## clean Cu(111) vs. methylated amorphous SiO2 as a proxy for SiOCH, with Si-CH3 and OH densities of 2.8 and 1.4 nm⁻², initial uptake of RuO4 after the inhibitor acetic acid (100 Pa; a layer with a one-molecule gap in each cell wherever it stays, which leaves SiOCH with none), precursor at 10 Pa
transition-state theory on r2SCAN+rVV10 (no better than guessing on published processes) results
remark: this method missed its lab check on sticking probabilities; first steps on ideal surfaces, not a film's selectivity; one patch of a glass that a learned potential made; the slab may have a lower form; this approach missed its lab check on selectivity; uptake on Cu(111) is rough; uptake on SiOCH may be too low
log10 of the Cu(111)/SiOCH uptake rate ratio at 150 °C: 13.2
log10 of the Cu(111)/SiOCH uptake rate ratio at 250 °C: 11.5
log10 of the Cu(111)/SiOCH uptake rate ratio at 350 °C: 10.2